DFT results

HgIn3Pt2 (Pn-3m) by r2SCAN+rVV10 -> modulus of rigidity 24 GPa, Young's modulus 68 GPa
As2Cu (Pnnm) by r²SCAN -> volumetric mass density 6.82 g cm⁻³, energy of cohesion 3.12 eV/atom, DOS at EF 0.343 per eV per atom; vs measured: As2Cu (paxite, P21/c): density 5.97 g/cm³ (calculated from X-ray cell)